* B31 NiSi, magnesium at the nickel position: DFT (PBEsol) (remark: not checked against measurements) lowest principal value of the elastic dipole (positive if it expands the crystal) 9.9 eV, middle principal value of the elastic dipole (positive if it expands the crystal) 12.3 eV, highest principal value of the elastic dipole (positive if it expands the crystal) 12.3 eV
* amorphous Al₂O₃ surface bearing 7.2 OH groups per nm², butylsilane adsorbed, 1.11 nm² of surface per supercell: transition-state theory on optB88-vdW//r²SCAN+rVV10 (remark: not checked against measurements; includes a surface proton's move; one patch of a glass that a learned potential made; the slab has a lower form) Arrhenius activation energy of molecular desorption (250 °C) 0.80 eV, log10 of the rate constant of molecular desorption in s⁻¹ (150 °C) 8.0, log10 of the rate constant of molecular desorption in s⁻¹ (250 °C) 9.9, log10 of the rate constant of molecular desorption in s⁻¹ (350 °C) 11.1, log10 of the rate constant of molecular desorption in s⁻¹ (450 °C) 12.0
* w-AlN, boron at the aluminum position, charge +1, spin 1/2, about Cs symmetry, nucleus: N with 1 B at 1.53 Å and 3 Al at 1.95 to 1.99 Å, 3.18 Å from the atom with the most spin: r²SCAN on HSE06 geometries quadrupole coupling eQVzz/h of ¹⁴N -1.28 MHz, net spin on the atom (in its Voronoi cell) 0.021 electrons
* ScSi (space group Cmcm), off-center Si on Sc's site: LAK + defect scattering theory (remark: not checked against measurements) residual resistivity in the dilute limit (averaged over directions) 40.3 μΩ cm per at.%
* one Al atom on free-standing monolayer 1H-MoS2 with one S vacancy in the upper face, at 6% biaxial tension: RPBE on r²SCAN+rVV10 geometries (remark: the same calculation in r2SCAN+rVV10 missed its lab check) binding energy (at its deepest site, against the free atom, positive if bound) 3.46 eV, energy relative to the free atom (at the transition state for passing through) -0.90 eV, energy relative to an adatom on the pristine sheet (at its deepest site) -1.64 eV, energy relative to an adatom on the pristine sheet (at the transition state for passing through) 0.92 eV
* reactant complex of the gas-phase reaction HfCpCl3 + SiCl(OSiH3)3 → HfCl4 + Si(OSiH3)3(cyclo[CHCHCHCHCH]), singlet; second reactant: a molecular model of a chloride; surface modeled: silica: PBE0-D3(BJ)//ωB97X-D3(BJ) (remark: not checked against measurements) enthalpy at 298 K relative to the separated reactants -27.5 kJ/mol
* HfSiO₄ (space group I4₁/amd), Wᵢ diffusion, path: the lowest for long-range travel along one line, charge +2: hybrid DFT (HSE06) (remark: the supercell may bias an open shell's anisotropy; not checked against measurements) slope of the migration barrier with tensile biaxial strain in the (001) plane -164 meV/%, slope of the migration barrier with tensile strain under uniaxial stress along [100] (minimum over orientations) -84 meV/%, slope of the migration barrier with tensile strain under uniaxial stress along [100] (maximum over orientations) -72 meV/%
* intermediate in the aqueous cleavage of the Si-Si bond of Si(SiH3)(CH3)(OH)-SiH3 (a cluster model of silicon with carbon) by HF, 3 further explicit waters, etchant at 1 mol/L, associative path; at this point: adduct: B3LYP-D4/C-PCM Si-Si distance (bond to the leaving group) 2.496 Å, Si-F distance (new bond) 1.827 Å, angle between the new bond and the bond to the leaving group 173 degrees